formula  symmetry  theory  energy relative to the composition-weighted average of Zn5S3Se2 and Mg5S3Se2 in their Cm forms [meV atom⁻¹]
Mg3Zn2S3Se2  #8  r2SCAN+D4  21.43